## P-gold(I) bromide, -1% axial strain in the [100] direction
HSE06@PBE results
calculated bandgap: 2.40 eV

## cubic barium zirconate, -2% axial strain in the [111] direction
PBEsol results
strain energy: 4.150 meV per atom
longitudinal stress in uniaxial tension (+) or compression (−): -4.556 GPa

## AgCu2Ni (R-3m, No. 166), with the lattice vectors of CoNiCu2
PBEsol results
D(E) averaged from about 0.2 eV below to about 0.2 eV above E_F: 0.458 states/eV per atom
Fermi-surface average of v_F: 6.042 10⁵ m/s
direction-averaged ω_p: 6.819 eV
ħω_p,ab: 7.013 eV
ħω_p,c: 6.414 eV
bulk resistivity × MFP, directional mean: 7.346 10⁻¹⁶ Ω m²

## MnNbP2 (P-3m1, No. 164)
PBEsol results
D_calc: 6.280 g cm⁻³
mean nearest-neighbour distance: 2.361 angstrom
unit-cell edge length a: 3.262 angstrom
unit-cell edge length c: 6.022 angstrom
average distance from the Nb site to its 6 nearest neighbors: 2.522 angstrom

## Al3AsNP (P3m1, No. 156)
PET-OMAD-S (machine-learned potential) results
arithmetic mean of the Voigt and Reuss shear moduli: 36.36 GPa
VRH-averaged elastic modulus E: 96.23 GPa
stiffness matrix element C11: 128.5 GPa
stiffness matrix element C12: 66.03 GPa
stiffness matrix element C13: 58.13 GPa
stiffness matrix element C33: 207.7 GPa

## GeSSe (P3m1, No. 156)
PBE+D3(BJ) results
bulk modulus B_0: 40 GPa

## Cr2FeSe4 (C2/m, No. 12), (010) biaxial strain, ε = +1.5%
r2SCAN results
atomic volume: 16.3 Å3/atom

## Ag2Te (silver telluride) (Cmce, No. 64)
r2SCAN results
D(E) averaged from about 0.2 eV below to about 0.2 eV above E_F: 0.072 states/eV per atom

## InIrPt2 (P4/mmm, No. 123)
PBE results
atomic volume: 16.4 Å3/atom

## InGaPAs (P3m1), -1% uniaxial strain along [0001]
PBE results
unit-cell edge length a: 4.137 angstrom
unit-cell edge length c: 6.729 angstrom
D_calc: 4.835 g cm⁻³
mean nearest-neighbour distance: 2.458 angstrom
shortest bond length from In to its first coordination sphere: 2.549 angstrom
maximum distance from In to its first-shell neighbors: 2.660 angstrom

## Ba2NaRuO6 (Fm-3m)
SevenNet-0 (machine-learned potential) results
lowest zone-center optical phonon frequency (negative if imaginary): -34.41 1/cm

## chalcopyrite silver gallium telluride
PBEsol results
calculated direct band gap: 0.243 eV
experiment: band gap 1.31 eV (chalcopyrite, 300 K, direct)